First-principles data

r²SCAN+U gives ordered Rb0.5Na0.5MoO2 in #194 a K0 of 109 GPa.
DFT (PBEsol) gives PbIn8O8 in Fm-3m an atomic volume of 17.8 Å³ per atom.
r²SCAN+rVV10 predicts that the chalcopyrite BeGeAs2(2 1 1) surface has a specific surface energy of 1.16 J/m2.
r²SCAN with the coupling to phonons gives YSc2Zr in R-3m (spin-orbit: if heavy) a Sommerfeld coefficient γ (r2SCAN, SOC-corrected where applicable) of 31.39 mJ/(mol K²).
HSE06 hybrid DFT gives Al4Si4C7 in R-3m a computed band gap Eg of 1.64 eV.
r2SCAN meta-GGA predicts that ScHf2Ir2PdBiSb2 in #44 has a K0 of 138 GPa.
r2SCAN meta-GGA gives the (0001) surface of ScTi4B6C2 in R-3m a specific surface energy of 3.58 J/m2.
r2SCAN meta-GGA gives Li63Al8N8 in #156 (wavelength: 800, thickness: 10) a b* of 4, a CIELAB chroma C*ab of 4, a fraction of incident solar radiation absorbed by a flat surface of 6 %, a luminous transmittance in daylight (10 nm film) of 82 %, a hyperbolic window width ΔE of 0.00 eV and a difference in reflectivity between polarization directions at a wavelength of 800 nm of 2 points.
GW (G0W0@r²SCAN) predicts that LiAlC in #216 has a computed band gap Eg of 1.87 eV.
r2SCAN meta-GGA gives Be2SiC2 in #137 an atomic volume of 8.2 Å³ per atom.
AMSET without the carriers' screening of phonons (r²SCAN's bands fitted to HSE06's, with spin-orbit coupling) gives TlScSe2 in #166 (temperature: 900, bands: hse06, carriers: electrons, doping: 19) an electron mobility at 900 K (AMSET) of 4 cm² V⁻¹ s⁻¹, an electron mobility μe at 900 K along the second-highest-mobility axis (AMSET) of 5 cm² V⁻¹ s⁻¹, a relative contribution of polar optical phonons to electron scattering in the pure crystal at 900 K of 95 %, a Fröhlich scattering rate for electrons in the pristine material at 900 K of 423.1 per ps, an AMSET-calculated mobility at 900 K for an electron concentration of 10¹⁹ cm⁻³ of 4 cm² V⁻¹ s⁻¹ and an AMSET n-type conductivity at 900 K for n = 10¹⁹ cm⁻³ of 7 S/cm.
r²SCAN+U predicts that K5CuO2(O2) in #9 has a density of 2.77 g/cm³ and an energy relative to the most stable decomposition products of 67 meV/atom.